{"formula": "GaAlSb2", "sg": "P-4m2", "case": "interstitial Si, an ordered alloy", "xc": "DFT-HSE06", "remark": "a lower state may be missing; spin-orbit coupling matters here, and is left out; a charge may not be stable; this method missed its lab check", "acceptor ionization energy (0/-) [eV]": 1.04, "charge-state transition level (0/-) under the CBM [eV]": 0.06}